Simulation summary

crystal & space group & system & functional & calculated minimum direct band gap [eV] \\
\hline
strontium indium oxide (Sr$_{2}$In$_{2}$O$_{5}$) & Ima2 & constrained to the Ba$_{2}$In$_{2}$O$_{5}$ lattice & HSE06 & 2.071 \\
SnSiO4 & Cmmm & -1% uniaxial strain along [001] & GW (G0W0@PBE) & 3.759 \\